Computed values

Within MACE-MPA-0 (machine-learned potential), BeHgSiGeAs4 [No. 82] (1:1 superlattice) is found to have an isotropic shear modulus μ (Hill approximation) of 28.15 GPa, a Young's modulus (Voigt–Reuss–Hill average) of 74.03 GPa, an elastic stiffness constant C11 of 92.87 GPa, an elastic stiffness constant C12 of 53.20 GPa, an elastic stiffness constant C13 of 53.49 GPa and an elastic stiffness constant C33 of 94.23 GPa. Within PET-MAD-S 1.6 (machine-learned potential), Pd4AgAuSn2 [No. 129] (2:2 superlattice) is found to have an isotropic shear modulus μ (Hill approximation) of 19.50 GPa, a Young's modulus (Voigt–Reuss–Hill average) of 55.62 GPa, a Poisson's ratio (Voigt–Reuss–Hill average) of 0.426, a longitudinal wave velocity of the polycrystalline aggregate of 3.587 km/s, a speed of sound (shear waves, polycrystal) of 1.285 km/s and a θD from elastic constants of 169.0 K. rock-salt YN [No. 225] was studied in vdW-DF-cx, where its isotropic shear modulus μ (Hill approximation) equals 131.8 GPa, its Young's modulus (Voigt–Reuss–Hill average) equals 316.2 GPa, its elastic stiffness constant C11 equals 368.0 GPa, its elastic stiffness constant C12 equals 79.06 GPa, its elastic stiffness constant C44 equals 124.0 GPa and its Poisson's ratio (Voigt–Reuss–Hill average) equals 0.200. Within SevenNet-l3i5 (machine-learned potential), NaLiB2C2 [No. 187] (2:2 superlattice) is found to have an isotropic shear modulus μ (Hill approximation) of 102.1 GPa, a Young's modulus (Voigt–Reuss–Hill average) of 246.5 GPa, a Poisson's ratio (Voigt–Reuss–Hill average) of 0.207, a longitudinal wave velocity of the polycrystalline aggregate of 10.68 km/s, a speed of sound (shear waves, polycrystal) of 6.492 km/s and a θD from elastic constants of 1041 K.